Ge3SiC2 (P3m1), at 0.5 GPa; r2SCAN; density of states within about 0.2 eV of the Fermi energy 0.252 states/eV per atom
CoPd (Pm-3m); PBE (remark: doubtful); density of states within about 0.2 eV of the Fermi energy 1.631 states/eV per atom; Fermi velocity averaged over the Fermi surface 2.395 10⁵ m/s
WMoPt₂ (Pmm2); r2SCAN; density of states within about 0.2 eV of the Fermi energy 0.619 states/eV per atom; Fermi velocity averaged over the Fermi surface 4.121 10⁵ m/s
InPb₄Te₅ (I4/mmm); vdW-DF-cx (remark: doubtful: the k-mesh, or the interpolation on it, may be too coarse); density of states within about 0.2 eV of the Fermi energy 0.167 states/eV per atom